Computed values

[r²SCAN] CuAg4Au5 (P4/mmm): R(450 nm) = 42 %, R(550 nm) = 77 %, R(633 nm) = 89 %, R(650 nm) = 90 %
[r²SCAN] LaY2In9 (P4/mmm): R(450 nm) = 70 %, R(550 nm) = 72 %, R(633 nm) = 73 %, R(650 nm) = 72 %
[r²SCAN] Pt3SnBi2 (Cmcm): R(450 nm) = 59 %, R(550 nm) = 68 %, R(633 nm) = 72 %, R(650 nm) = 72 %
[r²SCAN] Nb2Zn3Al (R-3m): R(450 nm) = 50 %, R(550 nm) = 50 %, R(633 nm) = 48 %, R(650 nm) = 48 %
[r²SCAN] LaRh2Al5 (Immm): R(450 nm) = 48 %, R(550 nm) = 54 %, R(633 nm) = 54 %, R(650 nm) = 55 %
[r²SCAN] Nb4Mo3Ir (Pmmm): R(450 nm) = 56 %, R(550 nm) = 64 %, R(633 nm) = 68 %, R(650 nm) = 69 %
[r²SCAN] Ca3Cu4Zn4 (Immm): R(450 nm) = 69 %, R(550 nm) = 75 %, R(633 nm) = 79 %, R(650 nm) = 80 %
[r²SCAN] HfAs2 (P4/nmm): R(450 nm) = 52 %, R(550 nm) = 54 %, R(633 nm) = 52 %, R(650 nm) = 52 %
[r²SCAN] Pd14AgSn (P4/mmm): R(450 nm) = 61 %, R(550 nm) = 65 %, R(633 nm) = 69 %, R(650 nm) = 70 %
[r²SCAN] Cu8GaGe2 (Immm): R(450 nm) = 46 %, R(550 nm) = 50 %, R(633 nm) = 70 %, R(650 nm) = 73 %
[r²SCAN] Y2MgIr4Sn3 (P-4m2): R(450 nm) = 47 %, R(550 nm) = 50 %, R(633 nm) = 47 %, R(650 nm) = 47 %
[r²SCAN] TaRu (Pmma): R(450 nm) = 55 %, R(550 nm) = 53 %, R(633 nm) = 56 %, R(650 nm) = 57 %
[r²SCAN] Sc5Rh6Ga (Immm): R(450 nm) = 33 %, R(550 nm) = 43 %, R(633 nm) = 54 %, R(650 nm) = 55 %
[r²SCAN+rVV10] Sr3ScZr2As6 (C2/m): R(450 nm) = 27 %, R(550 nm) = 40 %, R(633 nm) = 41 %, R(650 nm) = 40 %
[r²SCAN] Sc2Cu2Bi (P4/mbm): R(450 nm) = 56 %, R(550 nm) = 52 %, R(633 nm) = 50 %, R(650 nm) = 51 %
[r²SCAN] Pd3Pt2Au3 (Immm): R(450 nm) = 59 %, R(550 nm) = 64 %, R(633 nm) = 68 %, R(650 nm) = 69 %
[r²SCAN] Mg4Ni3Rh (R-3m): R(450 nm) = 46 %, R(550 nm) = 59 %, R(633 nm) = 67 %, R(650 nm) = 68 %
[r²SCAN] Au2PtIn (I-4m2): R(450 nm) = 51 %, R(550 nm) = 51 %, R(633 nm) = 50 %, R(650 nm) = 51 %
[r²SCAN] MgIn2Sn2 (P4/mbm): R(450 nm) = 80 %, R(550 nm) = 79 %, R(633 nm) = 79 %, R(650 nm) = 79 %
[r²SCAN] La3Rh2Pt7 (R-3m): R(450 nm) = 56 %, R(550 nm) = 61 %, R(633 nm) = 63 %, R(650 nm) = 63 %
[r²SCAN] V3Al2N (P4132): R(450 nm) = 50 %, R(550 nm) = 49 %, R(633 nm) = 48 %, R(650 nm) = 49 %
[r²SCAN] LiLaGe (P-62m): R(450 nm) = 53 %, R(550 nm) = 52 %, R(633 nm) = 53 %, R(650 nm) = 52 %
[r²SCAN] La4MgAg (P4/mmm): R(450 nm) = 60 %, R(550 nm) = 65 %, R(633 nm) = 64 %, R(650 nm) = 64 %
[r²SCAN] SrAg3Au2 (P6/mmm): R(450 nm) = 64 %, R(550 nm) = 76 %, R(633 nm) = 72 %, R(650 nm) = 71 %